Ag4O4W (I4/mmm), (001) face, 9.7-Å-thick slab by LDA -> calculated smallest direct gap 1.333 eV
MgNi4S8 (R-3m), V_Ni× (site 2 of 2), pure-element reservoirs, 26-atom supercell by r2SCAN -> defect formation energy 2.20 eV
AlAs2In2Sb (Imm2), (010) face, 6.5-Å-thick slab by SevenNet-0 (machine-learned potential) -> surface energy 0.42 J/m2
Bi8O8Se3Te (C2/m) by PBE (remark: doubtful: it includes the strain energy of another functional's geometry) -> energy of mixing from Bi2O2Se and Bi2O2Te in the I4/mmm structure 5.591 meV/atom
CoO2Pt (R-3m), (11-20) face, 8.6-Å-thick slab by PBE -> mean distance to the nearest neighbour 1.912 Å, distance between the film's outermost nuclei 7.109 Å, shortest distance between two atoms 1.861 Å
InP, (110) face, 10.3-Å-thick slab by PET-MAD-S 1.6+D3(BJ) (machine-learned potential) -> surface energy 0.87 J/m2; vs expt.: surface energy = 0.86 J/m² ((110) face, fracture surface energy)
PbS2Ta (P6_3/mmc), (11-20) face, 6.8-Å-thick slab by PBE -> mean distance to the nearest neighbour 2.531 Å, distance between the film's outermost nuclei 5.078 Å, shortest distance between two atoms 2.345 Å
AgAu2Sn (Cmcm), (001) face, 4.9-Å-thick slab by PBEsol -> surface energy 0.70 J/m2
Bi2SnTe4, I_Te (6-fold site) in a sheet, x_I = 6.25% by PBE -> calculated widest gap near the Fermi level 0.667 eV, calculated gap between filled and empty levels 0.000 eV
RhRu2 (C2/c), (001) face, 10.6-Å-thick slab by LDA (VWN) (remark: doubtful: it includes the strain energy of another functional's geometry) -> surface energy 3.06 J/m2
C5Ge3Si8 (I-4m2) by MACE-MPA-0 (machine-learned potential) -> transverse speed of sound in a polycrystal 3.769 km/s, elastic Debye temperature 522.5 K
Sn3Y (Pm-3m), (111) face, 8.0-Å-thick slab by r2SCAN+rVV10 (remark: doubtful) -> density of states within about 0.2 eV of the Fermi level 0.317 states/eV per atom
ordered Hf0.25Zr0.75C (Pm-3m), V_Zr×, pure-element reservoirs, 32-atom supercell by PET-MAD-S 1.6 (machine-learned potential) -> defect formation energy 9.04 eV
3R-MoS2 (R3m), nanosheet, 4-layer slab by LDA (remark: doubtful) -> electron affinity 4.43 eV; vs expt.: MoS2 (P63/mmc): electron affinity = 4 eV
Co5Ru (P2/m), (001) face, 12.4-Å-thick slab by PBE -> net moment 1.51 μB/atom
La3LuO14Zr4 (R-3m) by SevenNet-l3i5 (machine-learned potential) -> energy of formation -3.45 eV/atom